We ran PBEsol on tetragonal NbVRh2In (space group No. 107) (remark: doubtful: the average over energy may be far from the value at the Fermi level itself, and can even change the other way) and found that its electronic DOS in a window of about ±0.4 eV centered on the Fermi energy is 0.821 states/eV per atom. We ran PBEsol on orthorhombic Zr5Si2As (space group No. 69) and found that its electronic DOS in a window of about ±0.4 eV centered on the Fermi energy is 0.796 states/eV per atom. We ran optPBE-vdW on tetragonal Sc5Bi4Te (space group No. 139) and found that its electronic DOS in a window of about ±0.4 eV centered on the Fermi energy is 0.386 states/eV per atom. We ran PBEsol on the neutral Ir vacancy (site 3 of 3) in orthorhombic La4Ir3Cu (space group No. 25) (32 atoms per supercell) and found that its electronic DOS in a window of about ±0.4 eV centered on the Fermi energy is 0.609 states/eV per atom. When monoclinic Y5IrRhO12 (space group No. 5) is calculated with vdW-DF-C09, the electronic DOS in a window of about ±0.4 eV centered on the Fermi energy is 0.399 states/eV per atom, the DOS spin polarization near E_F is 0.49 % and the highest spin magnetic moment among all atomic sites is 0.447 Bohr magnetons. We ran v2-sregTM on a Pb atom occupying a Mg lattice site in rhombohedral Mg2Fe3Sn (space group No. 166) (1/8 substitution) and found that its electronic DOS in a window of about ±0.4 eV centered on the Fermi energy is 0.732 states/eV per atom, its DOS spin polarization near E_F is -44.67 %, its net magnetic moment of the simulation cell (spin only) is 24.25 Bohr magnetons and its highest spin magnetic moment among all atomic sites is 2.173 Bohr magnetons. We ran LDA on tetragonal CaZrIr2 (space group No. 123) and found that its electronic DOS in a window of about ±0.4 eV centered on the Fermi energy is 0.379 states/eV per atom. When a Cd atom occupying a Pd lattice site in B2 PdIn (1/16 substitution) is calculated with LDA, the electronic DOS in a window of about ±0.4 eV centered on the Fermi energy is 0.341 states/eV per atom.